Computed values

| Formula | Case | Method | Remark | Solution energy at the most stable site (per atom, from F2 gas) [eV] |
|---|---|---|---|---|
| single F atom inserted into amorphous Ti₄₇N₃₃O₂₀ | one cell, deepest site, nearby atoms: Ti 1.95 Å, Ti 2.02 Å, O 2.51 Å, ZPE omitted | RPBE on rescaled r²SCAN geometries | not checked against measurements; a site's energy may be too low, if the glass itself settled; a most stable site has a host atom moved to another place, and a lower one may have been missed; a learned potential made the glass | -4.14 |